{"formula": "V_O near the interface of m-HfO2 (001) over amorphous SiO2", "case": "interface 1 + 1.5 Å into m-HfO2, 3 hafnium neighbours", "xc": "r2SCAN meta-GGA", "remark": "one site in one model; a lower state of another sort isn't counted; the same calculation in HSE06 missed its lab check", "defect level (+2/+1) measured from the valence band edge of monoclinic HfO2 [eV]": 2.59}